compound  space group  system  method  remark  E_surf [J m⁻²]
L12 Co3Nb (111)  -  6.2 Å thick layer  PBEsol  -  3.03
Rb2SbCl6 (111)  #225  11.7 Å thick layer  PET-OMAD-S (machine-learned potential)  -  0.05
ordered Ge0.5Si0.5C (11-20)  #160  7.9 Å thick layer  PBEsol  -  2.04
rock-salt AgBr (001)  -  14.6 Å thick layer  r2SCAN  doubtful: it includes the strain energy of another functional's geometry  0.22
FeTeSe (100)  #31  9.4 Å thick layer  PBE  doubtful  0.97
titanium iridium oxide TiIrO4  #65  (100) surface plane, 6.4 Å thick layer  vdW-DF-cx  -  1.51
C11b AlCr2 (110)  #139  4.1 Å thick layer  PBEsol  doubtful  2.45
zirconium tantalum carbide ZrTaC2  #123  (110) surface plane, 9.2 Å thick layer  PBE  -  1.41
Hf3CN2  Immm  (001) surface, 9.6 Å film  r2SCAN  -  2.75
AlSb  F-43m  (110) surface, 4.4 Å film  RPBE+D3  doubtful: it includes the strain energy of another functional's geometry  0.58
Sr-Al compound SrAl4  #139  (100) surface plane, 8.9 Å thick layer  MACE-MPA-0 (machine-learned potential)  -  0.85
Au-Cu-Sn compound AuCuSn2  #187  (11-20) surface plane, 4.3 Å thick layer  PBEsol  doubtful: it includes the strain energy of another functional's geometry  0.94